DFT results

1. magnesium platinum vanadium oxide (Mg₅PtV₁₂O₃₆) [P-1]: DFT-r2SCAN shear modulus μ 40 GPa, E 98 GPa
2. radium tin oxide (Ra₈SnO₆) [I4/mmm]: DFT-r2SCAN shear modulus μ 22 GPa, E 57 GPa
3. intermetallic IrZn [P-6m2]: DFT-PBEsol shear modulus μ 110 GPa, E 287 GPa
4. magnesium beryllium fluoride (MgBeF₄) [Cmcm]: r²SCAN+rVV10 shear modulus μ 42 GPa, E 102 GPa